At the HSE06 level, a (100)-oriented surface of Cs₂HgClBr₃ in Immm (5.4 Å thick layer) shows a nearest-neighbor distance averaged over all atoms of 2.937 Å, a geometric slab thickness excluding atomic radii of 3.923 Å and a closest atom–atom distance of 2.643 Å.

At the r2SCAN level, a (101̄0)-oriented surface of SrPt₂Ge in P6₃/mmc (3.8 Å thick layer) shows a nearest-neighbor distance averaged over all atoms of 2.665 Å, a geometric slab thickness excluding atomic radii of 2.599 Å and a closest atom–atom distance of 2.548 Å.

At the r2SCAN level, a (100)-oriented surface of LaAuZn₂In in I4̄m2 (8.7 Å thick layer) shows a nearest-neighbor distance averaged over all atoms of 2.684 Å, a geometric slab thickness excluding atomic radii of 7.031 Å and a closest atom–atom distance of 2.379 Å.

At the r2SCAN level, a (100)-oriented surface of CaPd₂InGa in P4/nmm (8.7 Å thick layer) shows a nearest-neighbor distance averaged over all atoms of 2.615 Å, a geometric slab thickness excluding atomic radii of 6.926 Å and a closest atom–atom distance of 2.435 Å.

At the HSE06 level, a (100)-oriented surface of YSc₂N₃ in Cmcm (11.4 Å thick layer) shows a nearest-neighbor distance averaged over all atoms of 2.094 Å, a geometric slab thickness excluding atomic radii of 9.558 Å and a closest atom–atom distance of 1.987 Å.

According to PBEsol, a thin film exposing the (110) face of Sc₃GaO (ca. 13 Å thick, in the ordered crystal's own setting, outermost Sc sites occupied by In) has a nearest-neighbor distance averaged over all atoms of 2.333 Å, a z_max − z_min of the atomic positions of 12.22 Å and a separation between a replacement atom and the closest atom in the rest of the thin film of 2.696 Å.

According to HSE06+D3, a freestanding sheet of HfPtS₃Se in Pm (1-layer) has a nearest-neighbor distance averaged over all atoms of 2.426 Å, a z_max − z_min of the atomic positions of 3.022 Å, a cell length a of 3.595 Å and a lattice constant b of 5.993 Å.

At the PBEsol level, a (11-20) film of CsPtF6 (about 8 Å thick (on the ordered crystal's own axes), with Cl for the outermost F) shows a nearest-neighbor distance averaged over all atoms of 2.140 Å, a z_max − z_min of the atomic positions of 7.909 Å and a separation between a replacement atom and the closest atom in the rest of the thin film of 2.241 Å.

At the r2SCAN level, a (112̄0)-oriented surface of Mg₂HgZnTe₄ in P3m1 (6.7 Å thick layer) shows a nearest-neighbor distance averaged over all atoms of 2.702 Å, a geometric slab thickness excluding atomic radii of 5.120 Å and a closest atom–atom distance of 2.572 Å.

At the PBEsol level, a (111)-oriented surface of HoTl₃ in Pm3̄m (5.4 Å thick layer) shows a nearest-neighbor distance averaged over all atoms of 3.149 Å, a geometric slab thickness excluding atomic radii of 2.910 Å and a closest atom–atom distance of 3.137 Å.

According to r2SCAN, a (100)-oriented surface of SrMg₂SnSi in I4mm (9.2 Å thick layer) has a nearest-neighbor distance averaged over all atoms of 2.822 Å, a geometric slab thickness excluding atomic radii of 7.117 Å and a closest atom–atom distance of 2.611 Å.

At the r2SCAN level, a (110)-oriented surface of MgHfZrZn in P4mm (10.9 Å thick layer) shows a nearest-neighbor distance averaged over all atoms of 2.871 Å, a geometric slab thickness excluding atomic radii of 8.911 Å and a closest atom–atom distance of 2.767 Å.

At the r²SCAN+D3(BJ) level, a freestanding sheet of ordered WS₁.₅Te₀.₅ in C2/m (2L) shows a nearest-neighbor distance averaged over all atoms of 2.454 Å, a z_max − z_min of the atomic positions of 10.01 Å and an average spacing between neighboring layers of 6.270 Å.

According to r2SCAN, a (100)-oriented surface of ordered Ga₀.₆Al₀.₄As in I4̄m2 (6.0 Å thick layer) has a nearest-neighbor distance averaged over all atoms of 2.439 Å, a geometric slab thickness excluding atomic radii of 4.488 Å and a closest atom–atom distance of 2.415 Å.

According to r2SCAN, a (101̄0)-oriented surface of D019 MoIr₃ (14.2 Å thick layer) has a nearest-neighbor distance averaged over all atoms of 2.677 Å, a geometric slab thickness excluding atomic radii of 12.45 Å and a closest atom–atom distance of 2.643 Å.

According to r2SCAN, a (100)-oriented surface of GaAl₂P₂Sb in I4̄m2 (4.0 Å thick layer) has a nearest-neighbor distance averaged over all atoms of 2.338 Å, a geometric slab thickness excluding atomic radii of 5.468 Å and a closest atom–atom distance of 2.270 Å.

According to r2SCAN, a (110)-oriented surface of Ca₂Mg₃La in P4/mmm (11.0 Å thick layer) has a nearest-neighbor distance averaged over all atoms of 3.343 Å, a geometric slab thickness excluding atomic radii of 8.488 Å and a closest atom–atom distance of 3.312 Å.

At the HSE06 level, a (112̄0)-oriented surface of RaCa₂As₂ in P3̄m1 (7.3 Å thick layer) shows a nearest-neighbor distance averaged over all atoms of 3.000 Å, a geometric slab thickness excluding atomic radii of 4.826 Å and a closest atom–atom distance of 2.864 Å.

According to PBEsol, a thin film exposing the (110) face of NbWMo (t_film ≈ 8 Å, surface ∥ parent {10-10}_hex, Co replacing the outermost W) has a nearest-neighbor distance averaged over all atoms of 2.506 Å, a z_max − z_min of the atomic positions of 6.251 Å and a separation between a replacement atom and the closest atom in the rest of the thin film of 2.331 Å.

According to r2SCAN, a (101̄1)-oriented surface of Hf₆Zn₇ in R3̄m (4.4 Å thick layer) has a nearest-neighbor distance averaged over all atoms of 2.694 Å, a geometric slab thickness excluding atomic radii of 3.634 Å and a closest atom–atom distance of 2.574 Å.

According to r2SCAN, a (100)-oriented surface of D022-TiNi₃ (7.1 Å thick layer) has a nearest-neighbor distance averaged over all atoms of 2.456 Å, a geometric slab thickness excluding atomic radii of 5.303 Å and a closest atom–atom distance of 2.439 Å.

At the HSE06 level, the (110) surface of MnO2 in I4/m (13.7 Å film) (remark: not the ground state) shows a nearest-neighbor distance averaged over all atoms of 1.851 Å, a geometric slab thickness excluding atomic radii of 12.91 Å and a closest atom–atom distance of 1.800 Å.

According to r2SCAN, the (010) surface of YbPtGe in Pnma (4.4 Å film) has a nearest-neighbor distance averaged over all atoms of 2.612 Å, a geometric slab thickness excluding atomic radii of 2.455 Å and a closest atom–atom distance of 2.471 Å.

According to HSE06, the (110) surface of SrGeV2O8 in C2/m (9.2 Å film) has a nearest-neighbor distance averaged over all atoms of 1.766 Å, a geometric slab thickness excluding atomic radii of 11.25 Å and a closest atom–atom distance of 1.571 Å.